DFT results

Within r2SCAN, the (101) face of gamma-zirconium monohydride is found to have a surface energy σ of 1.63 J m⁻².
Within r2SCAN, the (110) face of V5GeSi2 (space group I4/mcm) is found to have a surface energy σ of 2.55 J m⁻².
Within r2SCAN, the (010) face of Cu2SnTeS2 (space group Cmc21) is found to have a surface energy σ of 0.29 J m⁻².
Within r2SCAN, the (211) face of GaAlSb2 (space group P-4m2) is found to have a surface energy σ of 0.69 J m⁻².
The (11-20) face of rhombohedral germanium monoselenide (space group R3m) was studied in r²SCAN+D4, where its surface energy σ equals 0.41 J m⁻².
The (-221) surface of W11Al4 (space group P-1) was studied in r2SCAN, where its surface energy σ equals 2.80 J m⁻².
The (101) face of Ba3Pt4Sb4 (space group Immm) was studied in r²SCAN+rVV10, where its surface energy σ equals 0.60 J m⁻².
The (001) face of RbAg3Te2 (space group C2/m) was studied in r²SCAN+rVV10, where its surface energy σ equals 0.33 J m⁻².
The (10-10) face of LaNi3Cu2 (space group P6/mmm) (spin polarization neglected) was studied in r2SCAN, where its surface energy σ equals 1.70 J m⁻².
The (111) surface of LaPd3Pt2 (space group Cmmm) was studied in LDA, where its surface energy σ equals 1.94 J m⁻².
Within r²SCAN+U+rVV10, the (11-1) surface of In2V2O7 (space group C2/m) is found to have a surface energy σ of 1.21 J m⁻².
Within r2SCAN, the (11-24) face of BaAgAs (space group P63/mmc) is found to have a surface energy σ of 0.67 J m⁻².
The (001) face of Er2Os2Al (space group Immm) was studied in r2SCAN, where its surface energy σ equals 1.34 J m⁻².
Within r2SCAN, the (010) face of Mn3FeGe2 (space group Amm2) is found to have a surface energy σ of 1.21 J m⁻².
The (001) face of GdMoO4Cl (space group C2/m) was studied in r2SCAN, where its surface energy σ equals 0.33 J m⁻².
Within r2SCAN, the (103) face of BaAg2Sn2 (space group I4/mmm) is found to have a surface energy σ of 0.58 J m⁻².
The (110) face of TiW2O8 (space group C2/c) was studied in r2SCAN, where its surface energy σ equals 0.31 J m⁻².
Within r2SCAN, the (311) face of Ag3TaTe4 (space group P-43m) (remark: may be polar) is found to have a surface energy σ of 0.42 J m⁻².
The (13-1) face of ZnMnSi2O6 (space group C2/c) was studied in r²SCAN+U, where its surface energy σ equals 1.06 J m⁻².
The (130) surface of Bi3GaO6 (space group Cmc21) was studied in r2SCAN, where its surface energy σ equals 0.43 J m⁻².
The (0001) surface of TaRu3 (space group P63/mmc) was studied in r2SCAN, where its surface energy σ equals 2.34 J m⁻².
The (100) face of Ti2GeSi (space group P21/m) was studied in r2SCAN, where its surface energy σ equals 1.64 J m⁻².
Within r2SCAN, the (02-21) face of Zr2IrAl3 (space group R-3m) is found to have a surface energy σ of 1.88 J m⁻².
Within r2SCAN, the (101) face of Zr7SiO16 (space group P1) is found to have a surface energy σ of 1.14 J m⁻².
The (11-20) face of Zn2SeS (space group P3m1) was studied in r²SCAN+rVV10, where its surface energy σ equals 0.54 J m⁻².
The (10-12) face of V2AlN (space group P63/mmc) was studied in r²SCAN+rVV10, where its surface energy σ equals 2.34 J m⁻².
Within r2SCAN, the (11-1) face of ZnInGeAs3 (space group Cm) is found to have a surface energy σ of 0.69 J m⁻².
The (310) surface of Nb2FeB2 (space group P4/mbm) was studied in r2SCAN, where its surface energy σ equals 3.23 J m⁻².
The (10-1) face of Bi5O2S5 (space group C2/m) was studied in r2SCAN, where its surface energy σ equals 0.19 J m⁻².
The (023) face of Hf4BeN2 (space group Cmcm) was studied in r2SCAN, where its surface energy σ equals 2.29 J m⁻².
Within r²SCAN+rVV10, the (14-50) face of Ta6Nb (space group R-3) is found to have a surface energy σ of 2.82 J m⁻².
Within r2SCAN, the (112) face of Nb3Pd (space group Cmmm) is found to have a surface energy σ of 2.20 J m⁻².